Simulation summary

Formula, Symmetry, Theory, Electronic density of states near the Fermi level (within about 0.4 eV) [states/eV per atom]
ordered TiTa0.5Nb0.5C2, "Pmm2, orthorhombic", GGA-PBEsol, 0.306